compound & space group & system & functional & remark & result \\
\hline
Si$_{0.5}$Ge$_{0.5}$(100)-(2×1) with the dangling bond of every dimer atom saturated by one H & - & O atom (bonded to 2 Si of the surface) of reacted N2O (split into N2 (with no bond to the surface) and O (on Si)), coverage 0.82 per nm² & PBEsol ΔSCF on r²SCAN+rVV10 geometries & not checked against measurements; one random arrangement of the alloy; other products may be lower & E$_{B}$(O 1s) − E$_{B}$(O 1s, O bonded to N in N$_{2}$O gas) -5.94 eV \\
amorphous SiO$_{2}$ with 4.1 × 10¹⁴ Si-CH$_{3}$ groups/cm² & - & etch step (*O)3Si(CH3) + HF(g) + HF(g) → (*O)3SiF + CH4(g) + HF(g) (HF replacing CH3, with a second HF as the proton's relay), at the Si that starts bonded to O at 1.61, O at 1.64, O at 1.66 and C at 1.84 Å, whose 1.84 Å bond breaks, 1.45 nm² cell & r²SCAN+rVV10 & one patch of a glass that a learned potential made; one site of one small amorphous model & position of the slab's highest filled level prior to reaction, with the vacuum level set to zero -7.25 eV; lowest unoccupied level of the slab relative to the vacuum level before reaction -1.11 eV; difference in outward supercell dipole between the transition state and the starting surface (TS minus surface) -0.38 e Å \\
reaction CH$_{2}$CHCHCH$_{2}$* + O* → CH$_{2}$CHCCH$_{2}$* + OH* on the Rh(111) surface & - & - & rev-vdW-DF2 & not checked against measurements & reaction energy with each species adsorbed separately 0.25 eV \\
otherwise clean Si(001)-2×1, calculated in a cell of four dimers & - & reaction Cl* + H* → HCl(g) (recombinative desorption) at neighbouring atoms of two dimers in one row (Si-Cl and Si-H), 1.18 nm² cell & RPBE//r²SCAN+rVV10 & r2SCAN+rVV10 missed its lab check on barriers; no saddle was found & ΔE‡ 2.04 eV \\
monoclinic (P21/c) ZrO2 with N on 1.56% of the anion sites and F on 1.56% of the anion sites & - & stress-free, Zr32O62NF cell & r²SCAN+rVV10 & - & lattice angle β 99.3 deg; volume/cation 35.16 Å3 \\
chlorine-terminated Ge(110) surface & - & reaction SiH2(g) + Cl* → SiH2Cl* (insertion in a surface bond) at a surface Ge atom, 1.36 nm² cell & r²SCAN+rVV10 & not checked against measurements; a structure isn't fully relaxed; includes the strain of a crowded layer & reactant adsorption energy (negative if bound) -0.53 eV; ΔE$_{rxn}$ from the separated reactants to the product -3.46 eV \\
perovskite-structured SrHfO$_{3}$ & - & (001) film at -2% biaxial strain, space group P21/m, pseudocubic axes a ≤ b, single domain at 0 K and fixed strain & DFT (PBEsol) & not checked against measurements & through-thickness large-signal dielectric constant κ for a ±1 MV/cm field swing 35.4; out-of-plane induced polarization at 1 MV/cm 3.05 μC/cm²; stored energy density U (E = 1 MV/cm, out of plane) 1.53 J/cm³ \\
gas-phase ion-pair formation e⁻ + WF6(PMe3) → WF6⁻ + PMe3⁺ + e⁻ & - & - & r²SCAN-D4//ωB97X-D3(BJ) & not checked against measurements & 0 K thermochemical limit for the reaction 5.51 eV \\
gaseous MoCl2(NCMe)⁻ & - & quartet, anion of: (acetonitrile)dichloromolybdenum & ωB97X-D3(BJ) & a ground state's spin is unsure & charge on the Mo atom from Hirshfeld population analysis (HPA) 0.36 e; Hirshfeld (stockholder) charge of each Cl atom -0.43 e; Hirshfeld charge on the acetonitrile ligand -0.50 e; Hirshfeld spin population ρ$_{spin}$(Mo) 2.65; Hirshfeld spin population on each Cl atom 0.12; Hirshfeld spin population on the acetonitrile ligand 0.10 \\
w-Zn$_{0.67}$Mg$_{0.33}$O with 2.08% Ti and 2.08% compensating vacancies on the cation sublattice & - & stress-free, one quasi-random Zn30Mg16TiO48 cell, single domain & DFT-LDA & the same calculation in r2SCAN+rVV10 missed its lab check & piezoelectric strain constant d$_{33}$ 17.9 pm/V; piezoelectric strain constant d$_{31}$ -7.7 pm/V; piezoelectric strain constant d$_{15}$ -11.1 pm/V; effective d33,f of a film clamped by its substrate, along c 8.66 pm/V \\
Mo deposition via MoCl$_{5}$(g) + 5/6 B$_{2}$H$_{6}$(g) → Mo(s) + 5/3 BCl$_{3}$(g) + 5/2 H$_{2}$(g) & - & - & RPBE//rev-vdW-DF2 & this method missed its lab check, putting depositions too far uphill & reaction energy without zero-point or thermal corrections -1.46 eV; reaction free energy ΔG(T = 200 °C, p$_{i}$ = 1 bar for each gas) -2.99 eV; reaction free energy ΔG(T = 300 °C, p$_{i}$ = 1 bar for each gas) -3.24 eV; reaction free energy ΔG(T = 400 °C, p$_{i}$ = 1 bar for each gas) -3.50 eV \\
Au substituted at the Ti position in non-crystalline Ti$_{42}$Si$_{8}$N$_{50}$ & - & mean over sites & RPBE on r²SCAN geometries & not checked against measurements; a learned potential made the glass; some hops don't start from their lowest state; sites were chosen for an easy hop of the host's atom & activation barrier for a jump into an adjacent vacant Ti site 0.51 eV \\
gaseous RhOI⁻ & - & quartet, anion of: iodooxorhodium & ωB97X-D3(BJ) & - & Rh–O distance 1.738 Å; Rh–I distance 2.671 Å; angle between the Rh–I and Rh–O bonds 180 deg \\
N3≡Ga• dangling bond near the Al$_{2}$O$_{3}$/Al$_{0.25}$Ga$_{0.75}$N(0001) interface & - & 0.9 Å into the Al0.25Ga0.75N from interface 1, the Ga face, (0001), of Al0.25Ga0.75N against Al2O3, total charge 0, reaction: Ga-H + H′2 → Ga-H′ + HH′ & r²SCAN + transition-state theory with a kT/h prefactor & one path at one site in one model; not checked against measurements & log10 of the ZPE-corrected forward rate constant in s⁻¹ at 125 °C -0.5; log10 of the ZPE-corrected forward rate constant in s⁻¹ at 400 °C 5.2; common logarithm of the zero-point-corrected back-reaction rate in s⁻¹ at 125 °C -5.2; common logarithm of the zero-point-corrected back-reaction rate in s⁻¹ at 400 °C 2.4 \\
reaction Ru(CH3C(CH)C(CH2)CH3)(CO)3* → Ru(CO)3* + CH3C(CH)C(CH2)CH3* on Ru/Si-terminated CsCl-type RuSi(110) & - & - & optB88-vdW//rev-vdW-DF2 & the same calculation in rev-vdW-DF2 missed its lab check; the barrier may be too low, as DFT didn't follow the whole path & barrier height from the adsorbed reactant to the transition state 0.38 eV \\
N on O's site in amorphous In2O3 & - & at an O site originally bonded to In at 2.04 Å, In at 2.05 Å, In at 2.10 Å & HISS & a learned potential made the glass; not checked against measurements, and a related check on crystals missed; a single hole may be bound too weakly; one site in one model; may include the glass's own relaxation & effective U of the defect -0.07 eV \\
amorphous multicomponent oxide with In, Ga and Zn cations in a mole ratio of 10:1:1 & - & In atom (bonded to 5 O; 2.85 Å from the defect) at an O vacancy holding two H (charge +2; as one H on metal and a hydroxyl; the missing O was bonded to 2 In, 1 Ga and 1 Zn; nearest metals In at 2.1 Å, Zn at 2.2 Å, In at 2.2 Å, Ga at 2.4 Å and Ga at 3.7 Å) & HSE06 on r²SCAN geometries & such values missed their lab check, which had only other elements; a learned potential made the glass & C_Q(¹¹⁵In) -228 MHz \\
SF$_{4}$CF$_{3}$ + F⁻ channel of DEA to gaseous CF$_{3}$SF$_{5}$ & - & parent molecule: trifluoromethylsulfur pentafluoride & PBE0-D3(BJ)//ωB97X-D3(BJ) & not checked against measurements & 0 K thermochemical limit for the reaction 0.92 eV \\
clean α-Al$_{2}$O$_{3}$(0001) surface & - & reacted trisilylamine (split into H8NSi3 (on Al and O) and H (on Al)), coverage 0.73 per nm² & r²SCAN on r²SCAN+rVV10 geometries & other products may be lower & adsorbate-induced VL shift vs. the surface before adsorption 0.70 eV \\
polar orthorhombic (Pca21) ZrO$_{2}$ with Sr on 3.12% of the cation sites and compensating vacancies on 1.56% of the O sites & - & clamped to the polar phase's (111) plane at -1% biaxial strain, in its own lowest orientation, one quasi-random Zr31SrO63 cell & HSE06 on r²SCAN+rVV10 geometries & not checked against measurements & shift of the highest occupied level from its position in the polar Pca2_1 film, using anion alignment 0.00 eV; CBO with respect to the polar Pca21 film, aligned at the anions 0.00 eV \\
Lu/Nb co-substituted Pca2₁ ZrO$_{2}$ (Lu on 12.5% of cation sites, Nb on 12.5% of cation sites) & - & stress-free, one quasi-random Zr24Lu4Nb4O64 cell, uniform polarization reversal through the tetragonal structure & HSE06 on r²SCAN+rVV10 geometries & not checked against measurements & ΔE$_{sw}$ (switching barrier) 28.4 meV per formula unit \\
gaseous BCl3(AsH3)⁺ & - & doublet, in loosely held pieces, cation of: (arsine)trichloroboron & ωB97X-D3(BJ) & DFT may falsely share the charge between the ion's pieces & shortest B–Cl interatomic distance 1.700 Å; B–As distance 3.514 Å \\
bare, unpassivated (110) NiAl & - & surface Al atom (bonded to 6 Ni and 3 Al, and to Cl of the adsorbate; 0.1 Å above the adsorbate-free surface's top heavy atom; one of 4 alike) beside intact adsorbed TiCl4, coverage 1.08 per nm² & RPBE ΔSCF on r²SCAN+rVV10 geometries & its lab check passed, but had no case like this & Al 2p3/2 core-level shift with respect to the substrate line 0.39 eV \\
Cu & Fm-3m & free-standing 0.62 nm thick (111) film, 3 atomic layers, with 9 N atoms/nm² adsorbed in an ordered layer on the top face, 300 K, current along [10-1] & r2SCAN meta-GGA & not checked against measurements; the adsorbed layer is unstable against desorbing as molecules & ballistic conductance per unit width at E − E$_{F}$ = -0.2 eV 5.32 G₀/nm; ballistic conductance per unit width at E − E$_{F}$ = -0.1 eV 5.60 G₀/nm; ballistic conductance per unit width at E − E$_{F}$ = +0.1 eV 4.80 G₀/nm; ballistic conductance per unit width at E − E$_{F}$ = +0.2 eV 3.95 G₀/nm \\